Computed values

formula, space group, case, functional, remark, energy of formation [eV per atom]
NiPdCo2, P-6m2, -, PET-OMat-S (machine-learned potential), -, 0.06
Al4Ni2RhIr, P4/mmm, -, DFT (LDA), doubtful: it includes the strain energy of another functional's geometry, -0.84
PdGeS2Te, C2/m, -, r2SCAN+rVV10, -, -0.37
SnPbS2, P-3m1, -, DFT-PBEsol, -, -0.52
PdFr2Br6, Fm-3m, -, BEEF-vdW, doubtful: it includes the strain energy of another functional's geometry, -1.17
Sn3Au3In, R-3, -, r2SCAN+SOC, doubtful: it includes the strain energy of another functional's geometry, -0.06
Nb5Mo4, P-3m1, -, hybrid DFT (HSE06), doubtful: it includes the strain energy of another functional's geometry, -0.14
V3Ca2O8, C2/m, -, DFT (r2SCAN), -, -2.93
KAlSTe, I212121, -, hybrid DFT (HSE06), -, -1.11
AuMgSr, Pnma, -, DFT (r2SCAN), -, -0.64
Hf2ZrSSe3Te2, Cm, -, PET-OMat-S (machine-learned potential), doubtful: it includes the strain energy of another functional's geometry, -1.21
V2GeO6, C2/m, -, DFT-PBEsol, -, -2.13
Pd3NiTi4Hf4, Pm, -, hybrid DFT (HSE06), doubtful: it includes the strain energy of another functional's geometry, -0.43
Ni6RhZr2, C2/m, -, DFT (r2SCAN), -, -0.42
MgGe2I6, C2/m, "sheet, thickness 1 layer", MS0, doubtful: it includes the strain energy of another functional's geometry, -0.67
LaAuZn2In, I-4m2, -, AM05, doubtful: it includes the strain energy of another functional's geometry, -0.39